Simulation summary

C<sub>11</sub>H<sub>16</sub>N<sub>2</sub>O<sub>2</sub>SiW [P-1, No. 2] was studied in r²SCAN+rVV10, where its atomization energy per atom with SOC equals 4.71 eV per atom.

Within r2SCAN meta-GGA, IrRuY [Imma, No. 74] is found to have an atomization energy per atom with SOC of 6.13 eV per atom.

Within r2SCAN meta-GGA, WCa<sub>3</sub>O<sub>6</sub> [C2/m, No. 12] is found to have an atomization energy per atom with SOC of 6.11 eV per atom.

Within r2SCAN meta-GGA, IrK<sub>3</sub>O<sub>3</sub> [P6<sub>3</sub>/mmc, No. 194] is found to have an atomization energy per atom with SOC of 3.74 eV per atom.